DFT results

We ran GGA-PBEsol on lutetium copper nitride (Lu2CuN3) (Immm, #71) and found that its ρ_calc is 10.79 g cm⁻³, its average nearest-neighbor distance is 2.006 Å, its length of lattice vector a is 3.206 Å, its lattice constant b is 3.689 Å, its c is 11.86 Å and its average nearest-neighbor distance at the 7-coordinate Lu site is 2.399 Å.

We ran SevenNet-0 (machine-learned potential) on sodium cadmium arsenide (Na4CdAs2) (R-3m, #166) and found that its volume per atom is 29 Å^3/atom.

When Na9PTe3 (Pm-3m, #221) is calculated with HSE06, the computed energy band gap is 1.5 eV.

We ran r²SCAN on BaCuPS4 (I-4, #82) (+1.5% biaxial strain in the (001) plane) and found that its strain-induced change in total energy is 1.343 meV/atom and its mean in-plane stress σ∥ (positive = tensile) is 0.585 GPa.

We ran MS1 on Fe5Pt3 intermetallic (I-4m2, #119) (at 6 GPa) and found that its DOS near EF (about ±0.2 eV) is 0.679 states/eV per atom, its degree of spin polarisation around EF is -58.15 % and its maximum spin magnetic moment on a single atom is 3.089 μB.

We ran r²SCAN on BaSrLaFeO6 (F-43m, #216) (remark: not the ground state) and found that its volume per atom is 14 Å^3/atom.

We ran r2SCAN+rVV10 on HfSn2S5Se (Cm, #8) and found that its min. Sn–1NN distance is 2.556 Å and its largest Sn–ligand distance in the first coordination shell is 2.672 Å.

We ran MACE-MPA-0 (machine-learned potential) on Sc4RhLi2Ga (R-3m) (remark: without LO-TO splitting) and found that its ω_max(Γ) is 323 cm⁻¹.

When La2CoNiCu2Si4 (P4mm, #99) (+1.5% biaxial strain in the (110) plane) is calculated with PET-OMat-S (machine-learned potential), the strain-induced change in total energy is 3.712 meV/atom and the mean in-plane stress σ∥ (positive = tensile) is 2.382 GPa.

When L12 TiPd3 (+1.2% biaxial strain in the (111) plane) is calculated with HSE06 (remark: doubtful: the average over energy may be far from the value at the Fermi level itself, and can even change the other way), the DOS near EF (about ±0.2 eV) is 0.314 states/eV per atom and the mean magnitude of the group velocity on the Fermi surface is 3.095 10⁵ m/s.

We ran HSE06 on Mn4Co3Pt intermetallic (P4/mmm, #123) (on the lattice of Mn4Co3Ni) and found that its computed energy band gap is 0.0 eV.

We ran TM on FePd3Au intermetallic (Cmcm, #63) and found that its magnetic moment is 0.8 μB/atom.

When PbBe3S3Se (Pmm2, #25) is calculated with HSE06, the computed energy band gap is 1.1 eV.

We ran HSE06 on rubidium cobalt fluoride (Rb2CoF4) (I4/mmm, #139) (spins ferromagnetic) and found that its maximum spin magnetic moment on a single atom is 2.777 μB.

When Ru2Pt2PdMn2Ni (C2/m, #12) is calculated with N12, the DOS near EF (about ±0.2 eV) is 1.266 states/eV per atom, the degree of spin polarisation around EF is 27.60 % and the maximum spin magnetic moment on a single atom is 3.037 μB.

When potassium thallium bromide (K2TlBr3) (Immm, #71) is calculated with r²SCAN, the electron effective mass m* is 0.53 m₀.

We ran GGA-PBEsol on barium strontium lithium antimonide (BaSrLi2Sb2) (P-3m1, #164) and found that its electron effective mass m* is 0.35 m₀.

We ran HISS on CsRbCdNiF6 (F-43m, #216) (spins alternating (001) planes) and found that its maximum spin magnetic moment on a single atom is 1.821 μB.

When Fe2CrCSn (P4/mmm) (-2% biaxial strain in the (001) plane) is calculated with GGA-PBEsol, the DOS near EF (about ±0.2 eV) is 0.944 states/eV per atom, the degree of spin polarisation around EF is -23.88 %, the maximum spin magnetic moment on a single atom is 1.188 μB, the μ_orb of the most magnetic element is 0.012 μB, the strain-induced change in total energy is 12.71 meV/atom and the mean in-plane stress σ∥ (positive = tensile) is -9.689 GPa.

When O (C2/c, #15) is calculated with rVV10, the smallest separation between any oxygen atom and another atom is 1.227 Å.

When barium aluminum silver oxide (Ba2AlAgO4) (P4/mmm, #123) is calculated with GGA-PBEsol, the volume per atom is 15 Å^3/atom.

We ran r²SCAN on SnMn4Se2Te3 (I-4m2, #119) and found that its maximum spin magnetic moment on a single atom is 4.483 μB.

When HfMo5 intermetallic (Cmmm, #65) (on the lattice of TiMo5) is calculated with r²SCAN, the K0 is 282 GPa.

We ran LDA on HfPd6Sn intermetallic (P4/mmm, #123) (on the lattice of HfRh6Sn) and found that its DOS near EF (about ±0.2 eV) is 0.174 states/eV per atom.

When Ca4As2HBr (R-3m, #166) is calculated with PET-OMat-S+D3(BJ) (machine-learned potential), the minimum optical phonon frequency ω_min at the Γ point (imaginary modes negative) is 65.38 cm⁻¹.

We ran r2SCAN+rVV10 on C3H9ClSi (P2_1/m, #11) and found that its computed energy band gap is 6.3 eV.

We ran vdW-DF2 on titanium tin platinum selenide (TiSn2Pt2Se10) (P3m1, #156) (+2.4% uniaxial strain along [1-100]) and found that its volume per atom is 27 Å^3/atom.

When W6CoPtNi4 (Amm2) (-3% biaxial strain in the (100) plane) is calculated with HSE06, the DOS near EF (about ±0.4 eV) is 0.517 states/eV per atom, the strain-induced change in total energy is 51.59 meV/atom and the mean in-plane stress σ∥ (positive = tensile) is -21.78 GPa.

We ran GGA-PBEsol on Hg2Zn3Se3Te2 (Cm, #8) and found that its formation energy per atom is -0.4 eV/atom.

When PbSi4C (P3m1, #156) is calculated with r2SCAN+rVV10, the computed energy band gap is 0.0 eV.

We ran GW (G0W0@HSE06) on SiGe5O12 (Cm, #8) (at 1.5 GPa) and found that its computed minimum direct band gap is 7.303 eV.

We ran PBEsol+DMFT on Mn2CoIn intermetallic (F-43m, #216) (+1.2% biaxial strain in the (001) plane) and found that its largest persistent d-electron local moment in the paramagnet is 3.305 μB and its largest instantaneous d-shell magnetic moment is 3.518 μB.